According to rev-vdW-DF2//r2SCAN+rVV10, the reaction SiH3Cl(g) → SiH2Cl* + H* (dissociative adsorption) at facing atoms of two dimer rows (bare Si and bare Si) on (001)-oriented silicon with a clean 2×1 surface (calculated in a cell of 2.36 square nanometers) (remark: not checked against measurements) has an adsorption energy before reaction (negative if bound) of -0.45 eV and a reaction energy (from the separated reactants to the product) of -1.72 eV.
According to ωB97M-V//r2SCAN+rVV10, the reaction Ga-O-H* + HfCl4 → Ga-O-HfCl3* + HCl (next cycle's ligand exchange; following O-H* + GaMe3 → O-GaMe2* + CH4 and then O-GaMe2* + H2O → O-GaMe(OH)* + CH4 and then O-GaMe(OH)* + H2O → O-Ga(OH)2* + CH4; the grafted Ga is bonded to one O and one OH of the surface) on OH-terminated α-cristobalite SiO2(101), 4.9 single SiOH/nm² (cell cross-section 1.63 nm² parallel to the surface) (remark: not checked against measurements) has an adsorption energy before reaction (negative if bound) of -1.84 eV, a reaction energy (from the separated reactants to the separated products) of -0.50 eV, a reaction energy (from the separated reactants to the separated products, at the best site found) of -0.57 eV, a reaction energy (from the separated reactants to the adsorbed products, before desorption) of -0.85 eV and a desorption energy of the gaseous product of 0.35 eV.